crystal; space group; system; method; remark; result
Cd3PbTe4; Pm-3m; -; TM; -; formation energy from the elements -0.3 eV/atom
Cs3SF; Pm-3m, #221; -; LDA; without LO-TO splitting; maximum zone-center phonon frequency (no LO-TO splitting) 242 1/cm
CrFe2Ru; I4/mmm; -; LDA; doubtful: it includes the strain energy of another functional's geometry; formation energy from the elements 0.0 eV/atom
NaAgBaFeV2O8; P3m1, #156; +1% isotropic strain within the (0001) plane; PET-OMAD-S (machine-learned potential); -; "total energy per atom referenced to zero strain 1.536 meV per atom; average in-plane stress (tensile positive) 1.924 GPa"